First-principles data

EV93 run on Tl₂CaF₄ in I4/mmm (remark: doubtful) finished: harmonic average of the effective mass of holes over crystal directions = 2.399 m₀